Calculated properties

Within r2SCAN-D4//ωB97X-D3(BJ), the gas-phase dissociative ionization e⁻ + GeHI2 → GeHI + I⁺ + 2 e⁻ (remark: not checked against measurements) is found to have a thermochemical onset at 0 K of 12.03 eV.
Within B2GP-PLYP-D3(BJ)//ωB97X-D3(BJ), the gas-phase dissociative electron attachment e⁻ + As(O)H → AsO + H⁻ (remark: not checked against measurements) is found to have a thermochemical onset at 0 K of 1.87 eV.
the gas-phase ion-pair formation e⁻ + InMe(NH2)2 → InMe(NH2)⁺ + NH2⁻ + e⁻ was studied in ωB97M-V//ωB97X-D3(BJ) (remark: not checked against measurements), where its thermochemical onset at 0 K equals 8.71 eV.
Within ωB97M-V//ωB97X-D3(BJ), the gas-phase dissociative ionization e⁻ + BMe2Cl → BMe2⁺ + Cl + 2 e⁻ (remark: not checked against measurements) is found to have a thermochemical onset at 0 K of 11.29 eV.
the gas-phase dissociative ionization e⁻ + c-C4F6 → C4F5⁺ (SMILES F[C]1C(F)=C(F)C1(F)F) + F + 2 e⁻ (parent molecule: hexafluorocyclobutene) was studied in B2GP-PLYP-D3(BJ)//ωB97X-D3(BJ) (remark: this method's mean absolute error is over its lab check's limit), where its thermochemical onset at 0 K equals 12.94 eV.
the gas-phase dissociative ionization e⁻ + GeMe3(OSiMe3) → GeMe3 + OSiMe3⁺ (rearranged) + 2 e⁻ was studied in B2GP-PLYP-D3(BJ)//ωB97X-D3(BJ) (remark: not checked against measurements), where its thermochemical onset at 0 K equals 10.81 eV.
Within ωB97M-V//ωB97X-D3(BJ), the gas-phase dissociative electron attachment e⁻ + MoCp(OH) → MoCp + OH⁻ (remark: not checked against measurements) is found to have a thermochemical onset at 0 K of 3.64 eV.
Within r2SCAN-D4//ωB97X-D3(BJ), the gas-phase dissociative electron attachment e⁻ + i-C3F7I → CF3CICF3⁻ + F (parent molecule: heptafluoro-2-iodopropane) (remark: not checked against measurements) is found to have a thermochemical onset at 0 K of 1.61 eV.
the gas-phase DEA reaction AlH(OH)2 + e⁻ → Al(OH)2 + H⁻ was studied in ωB97M-V//ωB97X-D3(BJ) (remark: not checked against measurements), where its thermochemical onset at 0 K equals 2.96 eV.
the gas-phase ion-pair formation e⁻ + Ir(MeCp)(CO)2 → Ir(CO)2⁻ + MeCp⁺ + e⁻ was studied in ωB97M-V//ωB97X-D3(BJ) (remark: not checked against measurements; far from the other functionals; a ground state's spin is unsure), where its thermochemical onset at 0 K equals 10.37 eV.
Within PBE0-D3(BJ)//ωB97X-D3(BJ), dissociative electron ionisation of isolated TiF2(OH)2 (products: TiF2(OH), OH⁺, 2 e⁻) (remark: not checked against measurements) is found to have a thermochemical onset at 0 K of 17.37 eV.
Within B2GP-PLYP-D3(BJ)//ωB97X-D3(BJ), the gas-phase DEA pathway of Si2H5 with SiH2⁻ as the ionic fragment and SiH3 as the neutral fragment (remark: not checked against measurements) is found to have a thermochemical onset at 0 K of 1.44 eV.